DFT results

Task: estimate the r2SCAN meta-GGA result for orthorhombic PtPdMo (Imm2).
Answer: formation energy -0.26 eV per atom

Task: estimate the r2SCAN+D4 result for NH4GaF3 (Fm-3m).
Answer: net magnetic moment 0.00 μB per atom